{"formula": "Si0.5Ge0.5(100) passivated with OH on the Si end and H on the Ge end of every dimer, switching sides from one dimer to the next in the row", "case": "Sn atom (in C8H26N4Sn; bonded to 4 N, and to Ge of the surface) of reacted Sn(NMe2)4 (turned into C8H26N4Sn (with H2 from the slab, on Ge)), adsorbed at a surface density of 0.82 × 10¹⁴ per cm²", "xc": "HSE06 ΔSCF on r2SCAN+rVV10 geometries", "remark": "its lab check passed, but had no case like this; one random arrangement of the alloy; its calibration, in a metal, may not carry over; other products may be lower", "core-level Sn 3d5/2 binding energy (from the vacuum level of the adsorbate-free surface, calibrated to one measured line) [eV]": 490.80}